DFT results

Compound, Symmetry, Case, Theory, Remark, Result
Ca2PtAu, P4/mmm, -, HISS, without LO-TO splitting, highest-frequency Γ mode without LO–TO splitting 245 cm^-1
TiPtGe, P63mc, -, DFT (r2SCAN), doubtful, direction-averaged ωp 1.738 eV; c-axis Drude plasma frequency 1.313 eV
Ba2PdGe, R3m, -, DFT (r2SCAN), -, ρ0λ within the basal plane 33.10 10⁻¹⁶ Ω m²; ρ0 × λ (∥ c) 94.17 10⁻¹⁶ Ω m²
PdKRbBr₄, Pmmm, at 6 GPa, DFT (r2SCAN), without LO-TO splitting, highest-frequency Γ mode without LO–TO splitting 264 cm^-1